Simulation summary

Crystal	Symmetry	Case	Theory	Work function [eV]
(110)-oriented GaAu2Y3 surface	P4/mmm, tetragonal	film 7.5 angstroms in thickness	HISS	3.53